{"formula": "tetragonal Hf5Te4", "sg": "#87", "case": "at 600 K", "xc": "DFT-r2SCAN", "remark": "metallic, and in good metals electrons carry most of the heat; by PBEsol, their part is 12 W/(m K) at 300 K; the lattice part leaves out scattering by electrons, so may be too high", "κ_lat [W/m-K]": 1.8, "κ_lat without phonon-isotope scattering [W/m-K]": 1.8, "lattice thermal conductivity at a crystallite size of 100 nm [W/m-K]": 1.4, "lattice thermal diffusivity [mm²/s]": 1.0, "volumetric heat capacity at constant volume [MJ/(m³ K)]": 1.70, "C_v-weighted anharmonic phonon linewidth as % of frequency": 1.8}
{"formula": "tetragonal Zn4TeSe2S", "sg": "#121", "case": "at 600 K", "xc": "DFT-r2SCAN", "κ_lat [W/m-K]": 5.6, "κ_lat without phonon-isotope scattering [W/m-K]": 5.6, "lattice thermal conductivity at a crystallite size of 100 nm [W/m-K]": 3.1, "lattice thermal diffusivity [mm²/s]": 3.2, "volumetric heat capacity at constant volume [MJ/(m³ K)]": 1.76, "C_v-weighted anharmonic phonon linewidth as % of frequency": 3.1}